Relaxed structures from a DFT study of a free-standing (111) film of 5 cation layers cut from cubic P-43m HfO2; with 1 HF taken up on each face per 44 Å² cell

They can include metastable forms, forms that only their symmetry keeps from distorting, and reference structures, such as a clean host or a free molecule. Many lattices were held, and may come from another functional. Learned potentials proposed many of the starting structures, and made any amorphous part.

A film (2 F, 2 H, 20 Hf and 40 O atoms), relaxed in r2SCAN+rVV10:
64
Lattice="7.1603 0 0 3.5802 6.201 0 0 0 29.8" pbc="T T F"
F 5.049 4.942 7.01
H 3.522 3.985 7.143
O 2.973 3.662 7.874
O 5.351 1.019 8.375
O 1.7 1.083 8.432
O 7.197 3.868 8.368
Hf 5.44 5.134 8.907
Hf 7.092 1.938 8.978
Hf 3.51 1.934 9.117
Hf 8.877 5.017 9.129
O 7.112 6.035 9.647
O 3.581 5.743 9.655
O 5.078 3.257 9.778
O 1.914 3.153 9.999
O 7.006 1.834 10.983
O 3.609 1.796 11.186
O 8.866 5.303 11.304
O 5.382 5.248 11.407
Hf 5.311 3.064 11.877
Hf 3.552 6.133 11.934
Hf 1.769 3.063 12.011
Hf 7.115 6.128 11.984
O 3.528 3.955 12.521
O 7.133 3.857 12.598
O 1.668 1.179 12.788
O 5.413 1.181 12.834
O 3.562 5.986 14.042
O 7.107 6.024 14.011
O 5.306 3.284 14.284
O 8.94 3.286 14.309
Hf 1.749 1.034 14.88
Hf 5.331 1.068 14.876
Hf 3.558 4.138 14.922
Hf 7.102 4.132 14.895
O 3.533 1.871 15.526
O 7.13 1.927 15.459
O 5.378 5.386 15.768
O 8.872 5.379 15.75
O 3.605 4.016 16.952
O 7.057 3.999 16.998
O 1.723 1.24 17.232
O 5.36 1.317 17.22
Hf 7.14 2.13 17.79
Hf 8.904 5.262 17.786
Hf 3.521 2.115 17.891
Hf 5.345 5.251 17.867
O 7.162 6.142 18.361
O 10.665 6.075 18.492
O 8.985 3.389 18.605
O 5.217 3.355 18.797
O 7.28 2.034 19.794
O 3.296 1.924 20.004
O 8.895 5.357 20.136
O 5.378 5.642 20.136
Hf 7.086 0.162 20.657
Hf 8.886 3.253 20.666
Hf 5.308 3.243 20.805
Hf 3.65 0.055 20.892
O 5.411 1.317 21.426
O 7.074 4.1 21.357
O 3.563 4.167 21.406
O 1.196 1.518 21.907
H 1.732 1.204 22.65
F 3.27 0.237 22.79
